{"formula": "tetragonal As2 Ba1 Hg2", "sg": "I4/mmm, tetragonal", "case": "+2.4% uniaxial strain along [110]", "xc": "DFT-PBEsol", "mean density of states in a window of roughly ±0.2 eV centred on E_F [states/eV per atom]": 0.392, "E_strain [meV/atom]": 1.413, "uniaxial stress (tension positive) [GPa]": 0.816}
{"formula": "η-Hf3N2", "sg": "R-3m, rhombohedral", "xc": "DFT (LDA)", "mean density of states in a window of roughly ±0.2 eV centred on E_F [states/eV per atom]": 0.338}
{"formula": "S1 Se1 Ti1", "case": "two-dimensional structure, -1.5% uniaxial strain in its plane, at right angles to a shortest lattice vector", "xc": "DFT (r2SCAN)", "mean density of states in a window of roughly ±0.2 eV centred on E_F [states/eV per atom]": 0.147, "E_strain [meV/atom]": 2.253, "σ_2D (uniaxial, tensile positive) [N/m]": -1.139}
{"formula": "orthorhombic Fe1 Mn1 Ni5 Pt1", "sg": "Pmmm, orthorhombic", "xc": "DFT-PBEsol", "mean density of states in a window of roughly ±0.2 eV centred on E_F [states/eV per atom]": 0.735, "spin polarization near the Fermi level [%]": -39.64, "highest spin moment of any atom [μB]": 3.401}
{"formula": "rhombohedral N5 Nb2 Ti3", "sg": "R-3m, rhombohedral", "case": "at 3 GPa", "xc": "DFT (r2SCAN)", "mean density of states in a window of roughly ±0.2 eV centred on E_F [states/eV per atom]": 0.406}
{"formula": "rhombohedral Al3 In2 N1 Sb4", "sg": "R3m, rhombohedral", "xc": "DFT-PBEsol", "mean density of states in a window of roughly ±0.2 eV centred on E_F [states/eV per atom]": 0.157}
{"formula": "CsCl-type BeCo", "xc": "DFT-PBEsol", "mean density of states in a window of roughly ±0.2 eV centred on E_F [states/eV per atom]": 0.923, "mean Fermi velocity ⟨v_F⟩ [10⁵ m/s]": 3.552, "spin polarization near the Fermi level [%]": -52.23, "highest spin moment of any atom [μB]": 0.407}
{"formula": "tetragonal Nb1 O6 Ru1 Sr2", "sg": "I4/m, tetragonal", "case": "-1.6% biaxial strain in the (001) plane", "xc": "DFT-PBE", "mean density of states in a window of roughly ±0.2 eV centred on E_F [states/eV per atom]": 0.309, "spin polarization near the Fermi level [%]": -84.43, "highest spin moment of any atom [μB]": 0.794}
{"formula": "tetragonal Ag2 In1 Sb1", "sg": "P4/mmm, tetragonal", "xc": "DFT-PBE", "mean density of states in a window of roughly ±0.2 eV centred on E_F [states/eV per atom]": 0.385, "mean Fermi velocity ⟨v_F⟩ [10⁵ m/s]": 9.235}
{"formula": "Na6ZnSn2", "sg": "C2/m", "xc": "DFT (LDA)", "mean density of states in a window of roughly ±0.2 eV centred on E_F [states/eV per atom]": 0.105}
{"formula": "Al2Rh", "sg": "P4/mmm", "case": "on the lattice of Al2Cu", "xc": "vdW-DF-C09", "mean density of states in a window of roughly ±0.2 eV centred on E_F [states/eV per atom]": 0.439, "mean Fermi velocity ⟨v_F⟩ [10⁵ m/s]": 7.024}
{"formula": "monoclinic Co2 Pd1 Pt1", "sg": "P2_1/m, monoclinic", "case": "on the lattice of Co2PdNi", "xc": "DFT-PBEsol", "mean density of states in a window of roughly ±0.2 eV centred on E_F [states/eV per atom]": 0.980, "spin polarization near the Fermi level [%]": -56.78, "highest spin moment of any atom [μB]": 1.774}